DFT results

| compound | symmetry | case | theory | remark | result |
|---|---|---|---|---|---|
| Ni4BC | I422 | - | LDA | - | density of states within about 0.4 eV of the Fermi level 0.585 states/eV per atom |
| La9Al3O2 | #164 | C_O defect, site fraction 1/4 | PBEsol | - | density of states within about 0.4 eV of the Fermi level 0.927 states/eV per atom |
| Pt2Al3 | #164 | - | rev-vdW-DF2 | - | density of states within about 0.4 eV of the Fermi level 0.187 states/eV per atom |
| Nb12PtSn3 | #47 | - | HSE06 | - | density of states within about 0.4 eV of the Fermi level 0.794 states/eV per atom |
| Ta3W2Mo2 | #69 | - | r2SCAN+SOC | - | density of states within about 0.4 eV of the Fermi level 0.619 states/eV per atom |
| Cu14ZnSn | #38 | v_Cu (q = 0) defect (site 5 of 7), 48-atom supercell | r2SCAN | - | density of states within about 0.4 eV of the Fermi level 0.297 states/eV per atom |
| LaPdAgSn2 | #129 | H_i (q = 0) defect, 30-atom supercell | r2SCAN | - | density of states within about 0.4 eV of the Fermi level 0.382 states/eV per atom |
| Y6Rh5Ga | #12 | v_Y (q = 0) defect (next to 2 Ga, 6 Rh and 6 Y), 24-atom supercell | HSE06 | - | density of states within about 0.4 eV of the Fermi level 0.489 states/eV per atom |
| HfTa3C2As2 | #156 | v_C (q = 0) defect (next to 6 Ta), 32-atom supercell | HSE06 | - | density of states within about 0.4 eV of the Fermi level 0.258 states/eV per atom |
| TaSn3Te4S2Se2 | Pm | - | r2SCAN | - | density of states within about 0.4 eV of the Fermi level 0.282 states/eV per atom |
| Cr2Rh | #227 | - | MS0 | - | density of states within about 0.4 eV of the Fermi level 0.743 states/eV per atom |
| Sr2ZnGa4Ge3 | #115 | - | r2SCAN | - | density of states within about 0.4 eV of the Fermi level 0.269 states/eV per atom |
| Ba2AgB2O6 | #12 | Ge_B defect, site fraction 1/6 | r2SCAN | doubtful: the average over energy may be far from the value at the Fermi level itself, and can even change the other way | density of states within about 0.4 eV of the Fermi level 0.126 states/eV per atom |
| AgCuGa4 | #123 | - | r2SCAN+rVV10 | - | density of states within about 0.4 eV of the Fermi level 0.279 states/eV per atom |
| distrontium copper trioxide (Sr2CuO3) | #71 | Ga_Cu defect, site fraction 1/5 | r2SCAN+D3(BJ) | doubtful: the average over energy may be far from the value at the Fermi level itself, and can even change the other way | density of states within about 0.4 eV of the Fermi level 0.139 states/eV per atom |
| Heusler Co2MnGa | Fm-3m | Zn substituting for Co, 1 in 16 | TM | - | density of states within about 0.4 eV of the Fermi level 0.551 states/eV per atom; spin polarisation near the Fermi level 43.65 %; net spin moment of the cell 35.05 μB; largest spin moment on one atom 2.812 μB |